DFT results

gold hafnium nitride AuHfN (#139), 197Au Mössbauer parameters / r²SCAN / quadrupole splitting (Au) 4.02 mm/s / field gradient Vzz (Au) 37.6 ×10²¹ V/m² / field gradient's asymmetry (Au) 0.21
intermetallic Pd3Au2Sn8 (#65), 197Au Mössbauer parameters / r²SCAN / quadrupole splitting (Au) 0.30 mm/s / field gradient Vzz (Au) 2.59 ×10²¹ V/m² / field gradient's asymmetry (Au) 0.67
intermetallic Ta3Nb2Ir (#65), 193Ir Mössbauer parameters / r²SCAN / quadrupole splitting (Ir) -2.31 mm/s / field gradient Vzz (Ir) -14.9 ×10²¹ V/m² / field gradient's asymmetry (Ir) 0.14
La3IrPd2 (Cmmm), 193Ir Mössbauer spectrum / r²SCAN / quadrupole splitting (Ir) 0.42 mm/s / field gradient Vzz (Ir) 2.50 ×10²¹ V/m² / field gradient's asymmetry (Ir) 0.69
barium iridium oxide Ba2IrO4 (#142), 193Ir Mössbauer parameters / r²SCAN / quadrupole splitting (Ir) -1.91 mm/s / field gradient Vzz (Ir) -12.4 ×10²¹ V/m² / field gradient's asymmetry (Ir) 0.00
intermetallic MnIrPt6 (#12), 193Ir Mössbauer parameters / r²SCAN / quadrupole splitting (Ir) -0.48 mm/s / field gradient Vzz (Ir) -2.95 ×10²¹ V/m² / field gradient's asymmetry (Ir) 0.53
V2RuIr (P21/m), 193Ir Mössbauer spectrum / r²SCAN / quadrupole splitting (Ir) -1.03 mm/s / field gradient Vzz (Ir) -6.65 ×10²¹ V/m² / field gradient's asymmetry (Ir) 0.05
rubidium gold fluoride Rb6Au4F (#128), 197Au Mössbauer parameters / r²SCAN / quadrupole splitting (Au) -1.81 mm/s / field gradient Vzz (Au) -16.2 ×10²¹ V/m² / field gradient's asymmetry (Au) 0.56
gold indium telluride AuIn2Te4 (#156), 197Au Mössbauer parameters / r²SCAN+rVV10 / quadrupole splitting (Au) -0.06 mm/s / field gradient Vzz (Au) -0.60 ×10²¹ V/m² / field gradient's asymmetry (Au) 0.00
zirconium iridium germanide Zr6IrGe2 (#189), 193Ir Mössbauer parameters / r²SCAN / quadrupole splitting (Ir) 5.95 mm/s / field gradient Vzz (Ir) 38.6 ×10²¹ V/m² / field gradient's asymmetry (Ir) 0.00
yttrium iridium germanide YIr3Ge2 (#191), 193Ir Mössbauer parameters / r²SCAN / quadrupole splitting (Ir) 1.93 mm/s / field gradient Vzz (Ir) 11.7 ×10²¹ V/m² / field gradient's asymmetry (Ir) 0.65
intermetallic Sr2AuGa3Sn4 (#115), 197Au Mössbauer parameters / r²SCAN / quadrupole splitting (Au) -0.79 mm/s / field gradient Vzz (Au) -7.44 ×10²¹ V/m² / field gradient's asymmetry (Au) 0.00
ScIrF6 (R-3), 193Ir Mössbauer spectrum / r²SCAN / quadrupole splitting (Ir) 0.11 mm/s / field gradient Vzz (Ir) 0.72 ×10²¹ V/m² / field gradient's asymmetry (Ir) 0.00
intermetallic Ba2AuZn2 (#12), 197Au Mössbauer parameters / r²SCAN / quadrupole splitting (Au) 2.98 mm/s / field gradient Vzz (Au) 27.9 ×10²¹ V/m² / field gradient's asymmetry (Au) 0.20
intermetallic TiTa2Ir (#131), 193Ir Mössbauer parameters / r²SCAN / quadrupole splitting (Ir) -1.27 mm/s / field gradient Vzz (Ir) -7.51 ×10²¹ V/m² / field gradient's asymmetry (Ir) 0.79
Ni9IrGe2 (P4/mmm), 193Ir Mössbauer spectrum / r²SCAN / quadrupole splitting (Ir) -0.78 mm/s / field gradient Vzz (Ir) -5.06 ×10²¹ V/m² / field gradient's asymmetry (Ir) 0.00
Rb4Au2SbP (#38), 197Au Mössbauer parameters / r²SCAN+rVV10 / quadrupole splitting (Au) -5.76 mm/s / field gradient Vzz (Au) -54.3 ×10²¹ V/m² / field gradient's asymmetry (Au) 0.04
intermetallic BaIrSn (#12), 193Ir Mössbauer parameters / r²SCAN / quadrupole splitting (Ir) 4.14 mm/s / field gradient Vzz (Ir) 26.4 ×10²¹ V/m² / field gradient's asymmetry (Ir) 0.30
barium calcium gold phosphide BaCaAu2P2 (#164), 197Au Mössbauer parameters / r²SCAN / quadrupole splitting (Au) 5.65 mm/s / field gradient Vzz (Au) 53.2 ×10²¹ V/m² / field gradient's asymmetry (Au) 0.00
intermetallic BaAgAu2 (#166), 197Au Mössbauer parameters / r²SCAN / quadrupole splitting (Au) 2.23 mm/s / field gradient Vzz (Au) 21.0 ×10²¹ V/m² / field gradient's asymmetry (Au) 0.00
lanthanum copper gold silicide La2Cu4AuSi3 (#115), 197Au Mössbauer parameters / r²SCAN / quadrupole splitting (Au) 2.77 mm/s / field gradient Vzz (Au) 26.1 ×10²¹ V/m² / field gradient's asymmetry (Au) 0.00
Y2Ir2Al (Immm), 193Ir Mössbauer spectrum / r²SCAN / quadrupole splitting (Ir) -6.43 mm/s / field gradient Vzz (Ir) -39.0 ×10²¹ V/m² / field gradient's asymmetry (Ir) 0.65
silver iridium sulfide AgIrS2 (#194), 193Ir Mössbauer parameters / r²SCAN / quadrupole splitting (Ir) 2.11 mm/s / field gradient Vzz (Ir) 13.7 ×10²¹ V/m² / field gradient's asymmetry (Ir) 0.00
intermetallic Sc3Ir2Pd (#123), 193Ir Mössbauer parameters / r²SCAN / quadrupole splitting (Ir) 1.28 mm/s / field gradient Vzz (Ir) 8.28 ×10²¹ V/m² / field gradient's asymmetry (Ir) 0.00
Mn2IrPt9 (P4/mmm), 193Ir Mössbauer spectrum / r²SCAN / quadrupole splitting (Ir) -0.20 mm/s / field gradient Vzz (Ir) -1.27 ×10²¹ V/m² / field gradient's asymmetry (Ir) 0.00
intermetallic RhIr2Pt6 (#69), 193Ir Mössbauer parameters / r²SCAN / quadrupole splitting (Ir) -0.35 mm/s / field gradient Vzz (Ir) -2.23 ×10²¹ V/m² / field gradient's asymmetry (Ir) 0.35
yttrium ruthenium iridium silicide YRuIrSi2 (#119), 193Ir Mössbauer parameters / r²SCAN / quadrupole splitting (Ir) 1.65 mm/s / field gradient Vzz (Ir) 10.7 ×10²¹ V/m² / field gradient's asymmetry (Ir) 0.00
CmIrO4 (P21/c), 193Ir Mössbauer spectrum / r²SCAN / quadrupole splitting (Ir) 1.31 mm/s / field gradient Vzz (Ir) 7.39 ×10²¹ V/m² / field gradient's asymmetry (Ir) 0.99
intermetallic Ba4AuGa (#15), 197Au Mössbauer parameters / r²SCAN / quadrupole splitting (Au) 2.32 mm/s / field gradient Vzz (Au) 19.3 ×10²¹ V/m² / field gradient's asymmetry (Au) 0.93
intermetallic MnPd2Au (#123), 197Au Mössbauer parameters / r²SCAN / quadrupole splitting (Au) -0.91 mm/s / field gradient Vzz (Au) -8.54 ×10²¹ V/m² / field gradient's asymmetry (Au) 0.00
intermetallic Ag2Au2Zn (#15), 197Au Mössbauer parameters / r²SCAN / quadrupole splitting (Au) -0.58 mm/s / field gradient Vzz (Au) -4.87 ×10²¹ V/m² / field gradient's asymmetry (Au) 0.88
strontium iridium vanadium oxide SrIrV2O8 (#164), 193Ir Mössbauer parameters / r²SCAN / quadrupole splitting (Ir) 2.50 mm/s / field gradient Vzz (Ir) 14.4 ×10²¹ V/m² / field gradient's asymmetry (Ir) 0.89